First-principles data

HSE06 predicts that a neutral Cu-on-Ag antisite in Ag2CuAl9 (P-3) (36-atom cell) has a DOS within ~0.4 eV of E<sub>F</sub> of 0.303 states/eV per atom. LAK gives cubic Ag3 O4 Sb1 (P-43n) a DOS within ~0.4 eV of E<sub>F</sub> of 0.374 states/eV per atom. HSE06 predicts that monoclinic Ge1 O6 V2(100) (C2/m) (slab thickness = 6.9 Å) (remark: doubtful: it includes the strain energy of another functional's geometry) has a surface energy γ of 0.57 J/m². r2SCAN gives monoclinic B3 Hf6 N2 (C2/m) (remark: doubtful) an atomic volume of 14.1 Å³ per atom. LDA predicts that the (110) surface of NiSnSb (Pmn21) (8.7 Å film) (remark: doubtful: it includes the strain energy of another functional's geometry) has a surface energy γ of 0.86 J/m². r2SCAN predicts that a (010)-oriented film of Al1 Au2 Zn2 (~14 Å thick, indexed on the ordered crystal's axes, outermost Au replaced by Pd) (remark: doubtful: the cells may differ in a second way, such as a distortion that only some of them made, so their differences needn't come from the stated change) has a DOS within ~0.2 eV of E<sub>F</sub> of 0.298 states/eV per atom. HSE06 gives a neutral Si vacancy (site 2 of 5) in GeSi5 (Cc) (72-atom cell) (remark: doubtful) a total spin moment per cell of 2 μB. r2SCAN predicts that tetragonal ordered MgIn<sub>0.8</sub>Al<sub>0.2</sub>(110) (P4/mmm) (slab thickness = 8.9 Å) has an E<sub>vac</sub> − E<sub>F</sub> of 3.94 eV. PBEsol gives hexagonal Co2 Ru1 Sc3 Sn3(10-10) (P-62m) (slab thickness = 12.8 Å) a magnetic moment of 0.01 μB/atom. r2SCAN predicts that Ge substituting for Ga in GaAl3P2As2 (Cmm2) (1 in 4) has a cell parameter a of 7.874 angstrom, a length of lattice vector b of 7.914 angstrom, a c-axis length of 5.583 angstrom, an average of the 4 shortest interatomic distances from the doping site of 2.466 angstrom and a volume change per atom of 0.501 %. HSE06 gives orthorhombic Ag2 Ge1 Hg1 S2 Se2(110) (Fmm2) (slab thickness = 11.5 Å) a mean distance to the closest neighbouring atom of 2.355 angstrom, a film thickness (nucleus to nucleus) of 12.29 angstrom and a minimum nearest-neighbour distance of 2.162 angstrom. HSE06 gives monoclinic Al3 Ga5 N4 P4 (Pm) a calculated largest E<sub>g</sub> near the Fermi energy of 0.215 eV and a calculated occupied-unoccupied gap of 0.215 eV. SevenNet-l3i5 (machine-learned potential) gives Pb substituting for Sn in rock-salt SnSe (Fm-3m) (1 in 16) a substitution energy of -0.25 eV. PBEsol predicts that orthorhombic C1 Y3 (Immm) has an enthalpy of formation of -0.19 eV atom⁻¹. TM gives tetragonal Pt1 Rh2 Ru1(100) (I-4m2) (slab thickness = 5.7 Å) a DOS within ~0.2 eV of E<sub>F</sub> of 1.464 states/eV per atom. HSE06 gives a neutral Sn vacancy in hexagonal Ga1 Sn2 Y6 (P-62m) (27 atoms per supercell, pure elements as reference) (remark: doubtful: it includes the strain energy of another functional's geometry) an energy of formation of 3.23 eV.